Computed values

formula  system  method  remark  result
unpassivated (110) face of rutile-structured TiO2  ordered monolayer of the sulfonic acid C12H26O3S (R-SO3H → RSO3* + H*, R = dodecyl, H* on a surface anion), 2-molecule cell, 3.49 molecules/nm²  BEEF-vdW on rev-vdW-DF2 geometries  not checked against measurements; sensitive to the slab's thickness  energy of reaction per attached molecule starting from the unfunctionalised substrate and the gas (negative if downhill) -2.16 eV
bare monoclinic HfO2(001)  ordered monolayer of the alcohol C10H5F17O (R-OH → RO* + H*, R = 1H,1H,2H,2H-perfluorodecyl, H* on a surface anion), 1.9 molecules per nm², 1 per cell  r²SCAN+rVV10 on rev-vdW-DF2 geometries  not checked against measurements; the surface may rebuild to a lower form; the reference surface relaxed to a lower form  energy of reaction per attached molecule starting from the unfunctionalised substrate and the gas (negative if downhill) -3.39 eV
uncoated wurtzite-phase ZnO (10-10)  ordered monolayer of the thiol C6H6S (R-SH → RS* + H*, R = phenyl, H* on a surface anion), 1-molecule cell, 2.98 molecules/nm²  BEEF-vdW on rev-vdW-DF2 geometries  not checked against measurements  energy of reaction per attached molecule starting from the unfunctionalised substrate and the gas (negative if downhill) -2.03 eV
bare AlN(10-10)  ordered monolayer of the thiol C7H8S (R-SH → RS* + H*, R = benzyl, H* on a surface anion), 3.24 molecules per nm², 1 per cell  rev-vdW-DF2  not checked against measurements  energy of reaction per attached molecule starting from the unfunctionalised substrate and the gas (negative if downhill) -3.40 eV; SAM formation energy per area vs the unfunctionalized surface and gas-phase precursor (favorable when negative) -11.0 eV/nm²
clean ruthenium (0001) surface  ordered monolayer of the thiol C18H38S (R-SH → RS* + ½ H2, R = octadecyl), 1-molecule cell, 3.97 molecules/nm²  BEEF-vdW on rev-vdW-DF2 geometries  not checked against measurements  energy of reaction per attached molecule starting from the unfunctionalised substrate and the gas (negative if downhill) -2.88 eV; work function of the surface without the monolayer 5.23 eV
clean platinum (111) surface  ordered monolayer of the thiol C11H24OS (R-SH → RS* + ½ H2, R = 11-hydroxyundecyl), 1-molecule cell, 5 molecules/nm²  rev-vdW-DF2  not checked against measurements  energy of reaction per attached molecule starting from the unfunctionalised substrate and the gas (negative if downhill) -2.35 eV; SAM formation energy per area vs the unfunctionalized surface and gas-phase precursor (favorable when negative) -11.7 eV/nm²; work function of the surface without the monolayer 5.98 eV
bare Ni(111)  ordered monolayer of the phosphonic acid C10H6F17O3P (R-PO(OH)2 → RPO3H* + ½ H2, R = 1H,1H,2H,2H-perfluorodecyl), 2.4 molecules per nm², 1 per cell  rev-vdW-DF2  not checked against measurements  energy of reaction per attached molecule starting from the unfunctionalised substrate and the gas (negative if downhill) -2.03 eV; SAM formation energy per area vs the unfunctionalized surface and gas-phase precursor (favorable when negative) -4.9 eV/nm²; work function of the surface without the monolayer 5.36 eV
hydroxylated α-Al2O3(0001) surface with 15.3 bridging OH groups per nm²  ordered monolayer of the silanetriol C6H3F5O3Si (O-H* + R-Si(OH)3 → O-Si(OH)2R* + H2O, R = pentafluorophenyl), 1-molecule cell, 2.56 molecules/nm²  rev-vdW-DF2  not checked against measurements; the silanes aren't cross-linked  energy of reaction per attached molecule starting from the unfunctionalised substrate and the gas (negative if downhill) -0.58 eV; SAM formation energy per area vs the unfunctionalized surface and gas-phase precursor (favorable when negative) -1.5 eV/nm²
bare Co(0001)  ordered monolayer of the alkyne C12H5F17 (R-C≡CH → RCC* + ½ H2, R = 1H,1H,2H,2H-perfluorodecyl), 3.81 molecules per nm², 2 per cell  r²SCAN+rVV10 on rev-vdW-DF2 geometries  not checked against measurements  energy of reaction per attached molecule starting from the unfunctionalised substrate and the gas (negative if downhill) -2.92 eV; work function of the surface without the monolayer 5.12 eV
unpassivated (110) face of rutile-structured SnO2  ordered monolayer of the phosphonic acid C10H6F17O3P (R-PO(OH)2 → RPO3H* + H*, R = 1H,1H,2H,2H-perfluorodecyl, H* on a surface anion), 2-molecule cell, 1.86 molecules/nm²  r²SCAN+rVV10 on rev-vdW-DF2 geometries  not checked against measurements; sensitive to the slab's thickness; protons moved, so the layer isn't quite the equation's product  energy of reaction per attached molecule starting from the unfunctionalised substrate and the gas (negative if downhill) -5.12 eV
clean (10-10) facet of GaN  ordered monolayer of the phosphonic acid C6H6F9O3P (R-PO(OH)2 → RPO3H* + H*, R = 1H,1H,2H,2H-perfluorohexyl, H* on a surface anion), 1-molecule cell, 2.03 molecules/nm²  optB88-vdW on rev-vdW-DF2 geometries  not checked against measurements; protons moved, so the layer isn't quite the equation's product  energy of reaction per attached molecule starting from the unfunctionalised substrate and the gas (negative if downhill) -5.98 eV
unpassivated (010) face of β-Ga2O3  ordered monolayer of the alcohol C10H5F17O (R-OH → RO* + H*, R = 1H,1H,2H,2H-perfluorodecyl, H* on a surface anion), 1-molecule cell, 1.46 molecules/nm²  rev-vdW-DF2  not checked against measurements; the uncoated surface has a lower, rebuilt form; includes a rearrangement of the surface  energy of reaction per attached molecule starting from the unfunctionalised substrate and the gas (negative if downhill) -3.10 eV; SAM formation energy per area vs the unfunctionalized surface and gas-phase precursor (favorable when negative) -4.5 eV/nm²
bare Ti(0001)  ordered monolayer of the carboxylic acid C11H5F17O2 (R-COOH → RCOO* + ½ H2, R = 1H,1H,2H,2H-perfluorodecyl), 2.25 molecules per nm², 1 per cell  BEEF-vdW on rev-vdW-DF2 geometries  not checked against measurements; r2SCAN+rVV10's magnetism here may be an artefact; a carboxylate has bent over, and binds through its carbon too; without spin, though the layer may be magnetic  energy of reaction per attached molecule starting from the unfunctionalised substrate and the gas (negative if downhill) -5.21 eV
bare CoSi2(111), ending in a Si-Co-Si trilayer  ordered monolayer of the carboxylic acid C19H38O2 (R-COOH → RCOO* + ½ H2, R = octadecyl), 2-molecule cell, 3.28 molecules/nm²  r²SCAN+rVV10 on rev-vdW-DF2 geometries  not checked against measurements  energy of reaction per attached molecule starting from the unfunctionalised substrate and the gas (negative if downhill) -2.60 eV; work function of the surface without the monolayer 5.34 eV
clean (110) facet of RuO2  ordered monolayer of the thiol C18H38S (R-SH → RS* + H*, R = octadecyl, H* on a surface anion), 1-molecule cell, 2.55 molecules/nm²  r²SCAN+rVV10 on rev-vdW-DF2 geometries  not checked against measurements; r2SCAN+rVV10's magnetism here may be an artefact; without spin, though the layer may be magnetic  energy of reaction per attached molecule starting from the unfunctionalised substrate and the gas (negative if downhill) -3.93 eV
clean copper (100) surface  ordered monolayer of the alkyne C12H5F17 (R-C≡CH → RCC* + ½ H2, R = 1H,1H,2H,2H-perfluorodecyl), 1-molecule cell, 2.25 molecules/nm²  rev-vdW-DF2  not checked against measurements  energy of reaction per attached molecule starting from the unfunctionalised substrate and the gas (negative if downhill) -1.69 eV; SAM formation energy per area vs the unfunctionalized surface and gas-phase precursor (favorable when negative) -3.8 eV/nm²; work function of the surface without the monolayer 4.81 eV
bare rutile GeO2(110)  ordered monolayer of the alcohol C12H26O (R-OH → RO* + H*, R = dodecyl, H* on a surface anion), 2.8 molecules per nm², 1 per cell  BEEF-vdW on rev-vdW-DF2 geometries  not checked against measurements; sensitive to the slab's thickness  energy of reaction per attached molecule starting from the unfunctionalised substrate and the gas (negative if downhill) -1.86 eV
clean silver (111) surface  ordered monolayer of the carboxylic acid C8H8O2 (R-COOH → RCOO* + ½ H2, R = benzyl), 2-molecule cell, 3.97 molecules/nm²  optB88-vdW on rev-vdW-DF2 geometries  not checked against measurements  energy of reaction per attached molecule starting from the unfunctionalised substrate and the gas (negative if downhill) -0.95 eV
clean (100) facet of TiN  ordered monolayer of the thiol C11H25NS (R-SH → RS* + ½ H2, R = 11-aminoundecyl), 2-molecule cell, 4.48 molecules/nm²  BEEF-vdW on rev-vdW-DF2 geometries  not checked against measurements  energy of reaction per attached molecule starting from the unfunctionalised substrate and the gas (negative if downhill) -1.72 eV; work function of the surface without the monolayer 3.14 eV
clean (100) facet of MgO  ordered monolayer of the sulfonic acid C18H38O3S (R-SO3H → RSO3* + H*, R = octadecyl, H* on a surface anion), 1-molecule cell, 3.79 molecules/nm²  rev-vdW-DF2  not checked against measurements  energy of reaction per attached molecule starting from the unfunctionalised substrate and the gas (negative if downhill) -3.15 eV; SAM formation energy per area vs the unfunctionalized surface and gas-phase precursor (favorable when negative) -11.9 eV/nm²
bare RuAl(110)  ordered monolayer of the carboxylic acid C3H6O2 (R-COOH → RCOO* + ½ H2, R = ethyl), 3.99 molecules per nm², 1 per cell  r²SCAN+rVV10 on rev-vdW-DF2 geometries  not checked against measurements; r2SCAN+rVV10's magnetism here may be an artefact  energy of reaction per attached molecule starting from the unfunctionalised substrate and the gas (negative if downhill) -1.48 eV; work function of the surface without the monolayer 4.81 eV
bare NiAl(110)  ordered monolayer of the thiol C6H6S (R-SH → RS* + ½ H2, R = phenyl), 4.33 molecules per nm², 2 per cell  BEEF-vdW on rev-vdW-DF2 geometries  not checked against measurements  energy of reaction per attached molecule starting from the unfunctionalised substrate and the gas (negative if downhill) -1.02 eV; work function of the surface without the monolayer 4.89 eV
Si(111), with one OH on each top Si atom  ordered monolayer of the aminosilane C10H17NSi (O-H* + R-SiMe2(NMe2) → O-SiMe2R* + HNMe2, R = phenyl), 3.13 molecules per nm², 2 per cell  optB88-vdW on rev-vdW-DF2 geometries  not checked against measurements; includes a rearrangement of the surface  energy of reaction per attached molecule starting from the unfunctionalised substrate and the gas (negative if downhill) -0.88 eV
bare Rh(111)  ordered monolayer of the thiol C10H5F17S (R-SH → RS* + ½ H2, R = 1H,1H,2H,2H-perfluorodecyl), 3.22 molecules per nm², 2 per cell  BEEF-vdW on rev-vdW-DF2 geometries  not checked against measurements  energy of reaction per attached molecule starting from the unfunctionalised substrate and the gas (negative if downhill) -2.43 eV; work function of the surface without the monolayer 5.36 eV
bare tetragonal SrTiO3(001), TiO2-ended  ordered monolayer of the alcohol C12H26O (R-OH → RO* + H*, R = dodecyl, H* on a surface anion), 1-molecule cell, 3.3 molecules/nm²  optB88-vdW on rev-vdW-DF2 geometries  not checked against measurements  energy of reaction per attached molecule starting from the unfunctionalised substrate and the gas (negative if downhill) -2.85 eV
bare Au(111)  ordered monolayer of the carboxylic acid C12H25NO2 (R-COOH → RCOO* + ½ H2, R = 11-aminoundecyl), 4.58 molecules per nm², 1 per cell  r²SCAN+rVV10 on rev-vdW-DF2 geometries  not checked against measurements; without the herringbone reconstruction  energy of reaction per attached molecule starting from the unfunctionalised substrate and the gas (negative if downhill) -0.78 eV; work function of the surface without the monolayer 5.25 eV
clean tantalum (110) surface  ordered monolayer of the phosphonic acid C11H23O3P (R-PO(OH)2 → RPO3H* + ½ H2, R = undec-10-enyl), 1-molecule cell, 4.35 molecules/nm²  optB88-vdW on rev-vdW-DF2 geometries  not checked against measurements  energy of reaction per attached molecule starting from the unfunctionalised substrate and the gas (negative if downhill) -4.37 eV
(0001) face of 4H-SiC fully covered with OH, one on each surface Si atom  ordered monolayer of the silanetriol C12H12O3Si (O-H* + R-Si(OH)3 → O-Si(OH)2R* + H2O, R = biphenyl-4-yl), 2-molecule cell, 4.07 molecules/nm²  BEEF-vdW on rev-vdW-DF2 geometries  not checked against measurements; on the hexagonally stacked one of this polytype's two terraces; the silanes aren't cross-linked  energy of reaction per attached molecule starting from the unfunctionalised substrate and the gas (negative if downhill) -0.01 eV
bare θ-TaN(0001), ending in Ta  ordered monolayer of the amine C12H27N (R-NH2 → RNH2*, R = dodecyl), 1-molecule cell, 4.48 molecules/nm²  r²SCAN+rVV10 on rev-vdW-DF2 geometries  not checked against measurements; the uncoated surface has a lower, rebuilt form  energy of reaction per attached molecule starting from the unfunctionalised substrate and the gas (negative if downhill) -2.13 eV
unpassivated (001) face of β-Mo2N  ordered monolayer of the carboxylic acid C5H10O2 (R-COOH → RCOO* + ½ H2, R = butyl), 1-molecule cell, 5.54 molecules/nm²  optB88-vdW on rev-vdW-DF2 geometries  not checked against measurements; r2SCAN+rVV10's magnetism here may be an artefact; the uncoated surface has a lower, rebuilt form  energy of reaction per attached molecule starting from the unfunctionalised substrate and the gas (negative if downhill) -2.94 eV